Simulation summary

| Crystal | Space group | Case | Functional | Remark | Electron affinity [eV] |
|---|---|---|---|---|---|
| ZnSn4MgO6 | - | point defect Mg_{Sn}^{0} (site 3 of 4) in a sheet, 36-atom supercell | DFT (LDA) | doubtful | 2.50 |
| ordered Rb2Se0.5Te0.5(11-20) slab | R-3m | 8.7 Å thick | DFT-HSE06 | - | 1.75 |
| CuB2C8N8 | - | P substituting for N (site 1 of 3) in a sheet, 1 in 8 | DFT (LDA) | doubtful | 5.97 |
| Al2InSb3(010) slab | Imm2 | 20.0 Å thick | TPSS | - | 4.08 |